compound & symmetry & case & functional & remark & result \\
\hline
In$_{4}$AuSb & R$\bar{3}$m & (11$\bar{2}$0)-oriented surface, 6.9 Å thick film & DFT (PBEsol) & - & density of states N(E) averaged over approximately E$_{F}$ ± 0.2 eV 0.448 states/eV per atom \\
In4N3As & P3m1 & (11-20) surface, 7.3 Å film & PBEsol+D3(BJ) & - & ionisation energy 4.86 eV \\
ordered Nb$_{2}$CSi$_{0.5}$Ge$_{0.5}$ & P$\bar{6}$m2 & phosphorus-for-carbon substitution, 1 of 8 replaced & OFR2 & - & density of states N(E) averaged over approximately E$_{F}$ ± 0.4 eV 0.386 states/eV per atom \\
BiSO$_{3}$F & P2$_{1}$/m & (010)-oriented surface, 14.2 Å thick film & HSE12+SOC & - & E$_{vac}$ − E$_{CBM}$ 3.75 eV \\
barium iridate & P6$_{3}$mc & (10$\bar{1}$0)-oriented surface, 14.8 Å thick film & HSEsol & - & E$_{vac}$ − E$_{F}$ 3.49 eV \\
AgAuMn & I4mm & - & DFT (r2SCAN) & - & heat of formation -0.18 eV/atom \\
Pt$_{5}$Rh$_{3}$ & I4/mmm & neutral rhodium vacancy (next to 10 Pt and 2 Rh), simulation box of 32 atoms & N12 & - & density of states N(E) averaged over approximately E$_{F}$ ± 0.4 eV 1.644 states/eV per atom \\
Pd5AuAg2 & Pbam & neutral Au-on-Pd antisite (site 1 of 3), 32-atom cell & r2SCAN+SOC & - & density of states N(E) averaged over approximately E$_{F}$ ± 0.4 eV 0.797 states/eV per atom \\
B2 AlPd & Pm$\bar{3}$m & hafnium-for-palladium substitution, 1 of 16 replaced & DFT (PBEsol) & - & density of states N(E) averaged over approximately E$_{F}$ ± 0.4 eV 0.430 states/eV per atom \\
AlGa$_{2}$Ta & I4/mmm & - & PET-OMAD-S (machine-learned potential) & - & C44 72.38 GPa; Poisson's ratio (Hill) 0.286; polycrystalline longitudinal elastic wave velocity v$_{l}$ 4.830 km s⁻¹; aggregate shear-wave velocity V$_{S}$ 2.642 km s⁻¹; Debye temperature from elastic constants 353.0 K \\
Rb2Mn3S4 & Ibam & neutral S vacancy, 36-atom cell & DFT (r2SCAN) & not the ground state & mean radial shift ⟨Δr⟩ of the defect's first neighbours (negative if inward) -0.182 Å; largest host-atom relaxation distance 0.369 Å \\
GeC$_{3}$ & P$\bar{4}$m2 & - & GFN1-xTB (tight binding) & doubtful: the cell and its end members may not have kept one structure & mixing energy relative to C and Ge in the Fd$\bar{3}$m structure 1199 meV/atom \\